First-principles data

formula	case	method	remark	Ga 2p binding energy relative to the average for gallium in the defect-free film [eV]
non-crystalline InGaZnO₄ formed by cooling at 3 kelvin per picosecond	Ga atom (with a share of the trapped electrons; neighbours O at 1.86, 1.91 and 1.93 Å; nearest metal In at 2.80 Å; 1.83 Å from the defect) at an O vacancy holding one H (charge -1; as H on metal; the missing O was bonded to 1 In, 1 Ga and 1 Zn; nearest metals In at 1.7 Å, Ga at 1.8 Å, Zn at 2.1 Å, Zn at 2.8 Å and Ga at 3.1 Å)	r²SCAN ΔSCF	not checked against measurements; a learned potential made the glass; metals trap two of the electrons, and in HSE06 such forms are almost never as stable as charge +1; without the cell's charged background, about 0.2 eV higher per unit of positive charge	-0.36
amorphous Ga2O3	Ga atom (with a share of the trapped electrons; neighbours O at 1.91, 1.95 and 2.01 Å; nearest metal Ga at 2.45 Å; 1.63 Å from the defect) at an O vacancy holding one H (charge -1; as H on metal; the missing O was bonded to 3 Ga; nearest metals Ga at 1.1 Å, Ga at 1.6 Å, Ga at 2.5 Å, Ga at 3.1 Å and Ga at 3.4 Å)	r²SCAN ΔSCF	not checked against measurements; a learned potential made the glass; metals trap two of the electrons, and in HSE06 such forms are almost never as stable as charge +1; without the cell's charged background, about 0.2 eV higher per unit of positive charge	-0.02